Computed values

Task: estimate the r2SCAN+rVV10 result for IrSeBr (P3m1).
Answer: energy per unit area required to peel a layer from the bulk 18.5 meV/Å², E_exf 70 meV atom⁻¹ and vacuum level difference between the two sides of the monolayer 0.25 eV

Q: What does r2SCAN+rVV10 give for Sr₂NiCu (R3m)?
A: The energy per unit area required to peel a layer from the bulk is 47.4 meV/Å², the E_exf is 179 meV atom⁻¹, the monolayer density of states at the Fermi level is 0.66 per eV per atom, the work function of the layer is 2.84 eV and the net magnetisation M of the isolated layer is 0.55 μB per formula unit.

Q: What does r2SCAN+U+rVV10 give for MnCr₂O₈ (P3̄)?
A: The energy per unit area required to peel a layer from the bulk is 18.5 meV/Å², the E_exf is 36 meV atom⁻¹, the monolayer E_vac − E_VBM is 9.16 eV and the monolayer electron affinity χ is 7.27 eV.

Task: estimate the r2SCAN+rVV10 result for NiPtS₄ (C2/m).
Answer: energy per unit area required to peel a layer from the bulk 21.6 meV/Å², E_exf 74 meV atom⁻¹ and monolayer E_vac − E_VBM 6.42 eV

Task: estimate the r2SCAN+rVV10 result for ZnMn₂O₈ (P3̄).
Answer: energy per unit area required to peel a layer from the bulk 18.0 meV/Å², E_exf 35 meV atom⁻¹, monolayer E_vac − E_VBM 8.88 eV and monolayer electron affinity χ 6.97 eV